Simulation summary

tetragonal CHf4N2 (I-4m2, #119), Cl atom occupying a N lattice site (site 1 of 2), on 1 of 10 sublattice sites | PBEsol (remark: doubtful: two programs disagree under PBEsol) | substitution energy: 3.48 eV